HfH2 (#139) (fixed TiH2 cell) was studied in r²SCAN (remark: without LO-TO splitting), where its top optical phonon equals 1644 cm⁻¹.
Within r2SCAN+rVV10, Mo2WTaSe8 (#25) (shear strain of +2.25% between the [100] and [001] directions) (remark: doubtful) is found to have a density of states within about 0.4 eV of the Fermi level of 0.257 states/eV per atom.
Li5Co2Mn5O12 (C2) was studied in r²SCAN, where its largest spin moment on one atom equals 4.320 μB.
Within RPBE, SnNi3PbS2 (#166) ((0001) in-plane biaxial strain of +2.4%) is found to have a density of states within about 0.2 eV of the Fermi level of 0.489 states/eV per atom, an energy relative to the unstrained cell of 4.697 meV/atom and a mean in-plane stress, positive in tension of 1.762 GPa.